Computed values

Q: What does LDA give for Zr$_{4}$CN$_{3}$ (#164) (remark: doubtful: it includes the strain energy of another functional's geometry)?
A: The ΔH$_{f}$ is -1.83 eV per atom.

Task: estimate the rev-vdW-DF2 result for GeAsF$_{5}$ (#1) (remark: doubtful: two programs disagree under rev-vdW-DF2).
Answer: harmonic mean of the directional hole effective masses 3.101 m_e

Q: What does r2SCAN give for ZnCd3Hg6S4Te6 (Pm)?
A: The ΔH$_{f}$ is -0.36 eV per atom.

Q: What does MS-B86bl give for P on the Se site (P$_\text{Se}$) (next to 3 Zr) in Hf$_{2}$ZrSe$_{2}$Te$_{4}$ (#156) (1 in 8)?
A: The electronic DOS in a window of about ±0.4 eV centered on the Fermi energy is 0.207 states/eV per atom.

Q: What does r2SCAN give for Sb on the Be site (Sb$_\text{Be}$) in bromellite (BeO) (1 in 24)?
A: The total spin magnetic moment of the cell is 0.998 μB and the largest on-site spin moment is 0.314 μB.

Q: What does HSE06 give for Na on the Pt site (Na$_\text{Pt}$) in intermetallic VPt$_{3}$ (#221) (1 in 24)?
A: The ΔE$_{sub}$ is 1.86 eV.

Q: What does HISS+SOC give for the (110) facet of intermetallic Ta$_{3}$Mn (#123) (8.8 Å film)?
A: The work function Φ is 4.89 eV.

Task: estimate the HSE06 result for RuCd$_{2}$C$_{6}$N$_{6}$ (#162).
Answer: a 6.397 Å and c-axis lattice parameter 6.599 Å

Q: What does r²SCAN+rVV10 give for the (010) facet of BeGeN$_{2}$ (#33) (5.9 Å film)?
A: The ionization potential (IP) is 6.29 eV.

Task: estimate the MS-B86bl result for MgHf2Zr2N5 (Cm) (remark: doubtful: it includes the strain energy of another functional's geometry).
Answer: enthalpy of mixing ΔH$_{mix}$ from the I4/m end members MgHf$_{4}$N$_{5}$ and MgZr$_{4}$N$_{5}$ -0.701 meV per atom

Q: What does r2SCAN give for Si on the As site (Si$_\text{As}$) in In$_{4}$P$_{2}$AsSb (#121) (1 in 4)?
A: The a is 6.083 Å, the c-axis lattice parameter is 12.34 Å, the average nearest-neighbor distance at the 4-coordinate dopant site is 2.588 Å and the atomic volume change ΔΩ/Ω$_{0}$ is -0.249 %.

Q: What does AM05 give for the (11$\bar{2}$0) facet of SrLaPt$_{2}$As$_{2}$ (strontium lanthanum platinum arsenide) (#164) (6.4 Å film) (remark: doubtful: it includes the strain energy of another functional's geometry)?
A: The surface formation energy is 1.19 J m-2.

Task: estimate the LDA result for In5As3S3 (Pm).
Answer: calculated gap between the highest occupied and lowest unoccupied levels 0.110 eV

Task: estimate the PET-OMat-S (machine-learned potential) result for Zn substituting for Cd (site 5 of 5) in Cd8Se3Te5 (Cm) (1 in 16).
Answer: ΔE$_{sub}$ -0.03 eV

Q: What does PBEsol give for Ta on the Nb site (Ta$_\text{Nb}$) (site 1 of 3) in Nb$_{3}$V$_{2}$CN$_{4}$ (#156) (1 in 12)?
A: The ΔE$_{sub}$ is -0.04 eV.

Task: estimate the r²SCAN+rVV10 result for the (100) facet of TaFeSi (tantalum iron silicide) (#62) (6.1 Å film).
Answer: work function Φ 4.98 eV